DFT results

* Mo6OSn2 (#225): hybrid DFT (HSE06) E_form 0.0 eV atom⁻¹
* In5Ga3Sb8 (R3m): DFT (PBEsol) (remark: without LO-TO splitting) top zone-centre optical mode 207 cm-1
* CHfMoN2Zr (#63): DFT (r2SCAN) mean nearest-neighbour (NN) distance of molybdenum for a coordination number of 6 2.265 angstrom
* hafnium(IV) nitride (#12), (001) plane strained biaxially by -2.25%: PET-OMat-S (machine-learned potential) strain energy per atom 17.00 meV per atom, ⟨σ∥⟩ (tension positive) -9.412 GPa
* MnSn (#198): HISS calculated bandgap 0.0 eV
* ordered Ga0.4Al0.6As (#119): DFT (r2SCAN) (remark: without LO-TO splitting) top zone-centre optical mode 394 cm-1
* Ag2AlBaS4 (#23): DFT (r2SCAN) E_form -1.1 eV atom⁻¹
* In6As5Sb (Pmm2): DFT (r2SCAN) ρ_calc 5.545 g/cm^3, mean nearest-neighbour distance 2.660 angstrom, lattice parameter a 4.371 angstrom, b-axis lattice constant 13.15 angstrom, c-axis length 6.177 angstrom, mean distance between the indium site and the 4 closest atoms 2.680 angstrom
* NbPdTi2 (#65): DFT (r2SCAN) atomic volume 16 Å^3/atom
* Au2HfZn (#225): MS0 E_form -0.6 eV atom⁻¹
* ε-Cu3Sn (#59), -3.6% biaxial strain in (010), no Poisson relaxation: DFT (PBEsol) minimum optical phonon frequency ω_min at the Γ point (imaginary modes negative) 106.0 cm-1
* I3PZn3 (#6): DFT (LDA) atomic volume 28 Å^3/atom
* Ga3V2 (#12): TASK DOS near EF (about ±0.2 eV) 0.344 states/eV per atom
* BaPdTe (#109): DFT (PBEsol) (remark: doubtful) directional harmonic mean hole mass ⟨1/mh*⟩⁻¹ 0.436 m_0
* In3Ga3Al2As8 (R3m): PET-OMAD-S (machine-learned potential) atomic volume 25 Å^3/atom
* barium hexafluorostannate (#148): r²SCAN+SOC E_form -3.4 eV atom⁻¹
* La2Rb2SSe3 (#156): SevenNet-0+D3(BJ) (machine-learned potential) B0 36 GPa
* Hf2PtS5Se (#156), -1% [1-100] uniaxial strain: r²SCAN+D3(BJ) atomic volume 21 Å^3/atom
* In2Ge2O7 (Fd-3m): hybrid DFT (HSE06) E_form -1.7 eV atom⁻¹
* Ni2In (Fd-3m), on the lattice of Cu2In: DFT (PBEsol) minimum optical phonon frequency ω_min at the Γ point (imaginary modes negative) 71.87 cm-1
* Ti4S5 (I4/m): GFN1-xTB (tight binding) (remark: without LO-TO splitting) top zone-centre optical mode 308 cm-1
* LiNi2P2 (#139), (001) plane strained biaxially by +1.5%: r²SCAN+rVV10 DOS near EF (about ±0.2 eV) 0.478 states/eV per atom
* calcium hafnate (#148): DFT (r2SCAN) atomic volume 13 Å^3/atom
* N5Nb2TaTi2 (#156): SevenNet-l3i5 (machine-learned potential) atomic volume 11 Å^3/atom